Simulation summary

PET-OMat-S (machine-learned potential) predicts that Ca2Rh (#140) has a V/N of 26.1 Å³ per atom.